ordered MoS1.25Se0.75 (space group P3m1, #156) by PBE+D3(BJ) → mh* (harmonic average over directions) 0.948 m_0